Computed values

compound & symmetry & system & method & remark & formation energy [eV per atom] & lab value \\
\hline
HgPbSSe & #8 & - & PBEsol & - & -0.32 & - \\
Al$_3$As$_7$Ga$_4$ & #5 & C2 configuration, 48% heteroatomic pairs & PBEsol & - & -0.36 & - \\
Ag$_5$Hf & #123 & - & MACE-MPA-0 (machine-learned potential) & - & 0.02 & - \\
IrRu$_5$W$_2$ & #38 & - & HSE06 & - & -0.20 & - \\
Cl$_8$Cs$_2$Hg$_2$Pd & #12 & - & rMS-RPBEl & doubtful: it includes the strain energy of another functional's geometry & -0.95 & - \\
O$_2$Rb$_5$RhTe & #123 & - & LDA & - & -1.06 & - \\
Co$_4$GePd$_4$Si$_3$ & #6 & - & PBEsol & - & -0.44 & - \\
GeMgP$_2$ & #122 & - & SevenNet-l3i5 (machine-learned potential) & - & -0.32 & - \\
PtSnTe$_6$V & #8 & - & PBEsol & - & -0.25 & - \\
In$_3$Ni$_4$Pd$_3$ & #10 & - & PBEsol & - & -0.09 & - \\
CaIn$_2$Ir & #63 & - & optB88-vdW & doubtful: it includes the strain energy of another functional's geometry & -0.50 & - \\
CdRu2P & Cmcm & - & r2SCAN & - & -0.32 & - \\
NiRh$_4$ & #166 & - & r2SCAN & - & 0.03 & - \\
Pd$_5$TeY & #123 & - & PBEsol & - & -0.62 & - \\
KIrTe2 & R-3m & - & MACE-MPA-0 (machine-learned potential) & - & -0.51 & - \\
GaB3N3P & Amm2 & - & r2SCAN & - & -0.46 & - \\
HfS2O6 & P-3m1 & - & LDA & - & -2.30 & - \\
RhTi$_3$W$_2$ & #139 & I4/mmm configuration, 67% heteroatomic pairs & MS2 & doubtful: it includes the strain energy of another functional's geometry & -0.25 & - \\
SeSn$_2$Te$_5$Zr & #156 & - & rev-vdW-DF2 & - & -0.39 & - \\
Ag$_4$GeSe$_2$SnTe$_4$ & #8 & - & PBEsol & - & -0.07 & - \\
Sb$_2$U & #62 & - & LDA & doubtful: it includes the strain energy of another functional's geometry & -0.11 & Sb2U (P4/nmm): formation enthalpy -173.6 kJ/mol (298.15 K, direct reaction calorimetry) \\
Au$_2$Cu & #63 & - & PET-MAD-S 1.6 (machine-learned potential) & - & -0.01 & - \\
Cr$_2$MoS$_2$Se$_4$ & #156 & - & r2SCAN+rVV10 & - & -0.63 & - \\
BiBrSe & #11 & - & LDA & - & -0.67 & - \\
MnSn$_6$ & #63 & - & r2SCAN & doubtful: it includes the strain energy of another functional's geometry & 0.24 & - \\
Ga$_2$La$_3$RuZn$_3$ & #189 & - & PET-OMat-S (machine-learned potential) & - & -0.42 & - \\
CoPd5Si3 & I-4m2 & - & vdW-DF-cx & - & -0.48 & - \\
MgRhSi$_2$ & #11 & - & r2SCAN & doubtful: it includes the strain energy of another functional's geometry & -0.48 & - \\
BeHgSe$_6$Te$_4$Zn$_8$ & #5 & - & PBEsol & - & -0.51 & - \\
URhAl & P-62m & - & r2SCAN & doubtful & -0.69 & - \\
C$_{13}$H$_{17}$I$_2$N$_5$O$_2$Pt & #2 & - & r2SCAN+D3(BJ) & - & -0.20 & - \\
Lu2SnTe & I-42d & - & WC & doubtful: it includes the strain energy of another functional's geometry & -0.34 & - \\